{"formula": "SnH3 + OH dissociation channel of the isolated SnH3(OH) molecule", "xc": "B2GP-PLYP-D3(BJ)//ωB97X-D3(BJ)", "remark": "not checked against measurements", "bond dissociation energy at 0 K [eV]": 3.84}